Simulation summary

Crystal, Symmetry, System, Theory, Remark, Result
chalcopyrite cadmium silicon arsenide, I-42d, "iron atom occupying a silicon lattice site (Fe_Si), Fe doping level: 25%", PBEsol+SOC, "doubtful: the moment doesn't fit the electron count, so bands are partly filled on this k-mesh", net μ_spin per cell 3.091 μ_B; largest single-site spin moment (m_max) 2.675 μ_B; maximum absolute site-resolved orbital moment m_orb 0.100 μ_B
orthorhombic perovskite strontium hafnate, Pnma, "manganese atom occupying a hafnium lattice site (Mn_Hf), on 1 of 8 sublattice sites", WC, -, net μ_spin per cell 3 μ_B; largest single-site spin moment (m_max) 2.638 μ_B